Formula & System & Functional & Remark & Result \\
\hline
a-SiO$_2$ with 4.1 OH/nm² & etch step (*O)3Si(OH) + HF(g) + NH3(g) → (*O)2SiF(OH) + *OH + NH3(g) (HF breaking the Si-O back bond, with NH3 as the proton's relay), at a site where one Si atom starts bonded to O at 1.60, O at 1.63, O at 1.64, O at 1.64 Å, 1.45 nm² cell & RPBE//r2SCAN+rVV10 & r2SCAN+rVV10 missed its lab check on barriers; a higher saddle may lie on the way; one patch of a glass that a learned potential made; one site of one small amorphous model; the saddle covers only a later part of the step; the surface is metastable, as it has a lower form & activation energy from the adsorbed state 0.99 eV; relative energy of the transition state, with the separated reactants as zero -0.21 eV \\
F-covered Si(111) & reaction H2(g) + F* → H* + HF(g) (exchange with a surface group; the two bonds swap partners) at a surface Si atom, 1.15 nm² cell & HSE06-D3(BJ)//r2SCAN+rVV10 with a CCSD(T) cluster correction & not checked against measurements & activation energy from the adsorbed state 2.45 eV; ΔE‡ measured from the infinitely separated reactants 2.41 eV; barrier for the back reaction of the adsorbed products 1.75 eV \\